{"compound": "(101) surface of α-cristobalite SiO2 with a single-silanol density of 4.9 nm⁻²", "system": "surface O atom (bonded to Si, and to Si of the adsorbate; 0.1 Å above the adsorbate-free surface's top heavy atom) beside the adsorbed product of the step O-H* + Si2Cl6 → O-Si(SiCl3)Cl2* + HCl (SiCl3 = trichlorosilyl), coverage 0.61 per nm²", "method": "r²SCAN+rVV10", "remark": "the product may have lower forms", "length of the O–Si bond [Å]": 1.62, "O–Si(ads) bond length [Å]": 1.60}